First-principles data

HSE06 hybrid DFT predicts that the (110) surface of PtAu5Ag4 (P4/mmm) (8.1 Å film) (remark: doubtful) has a density of states within about 0.2 eV of the Fermi level of 0.291 states/eV per atom.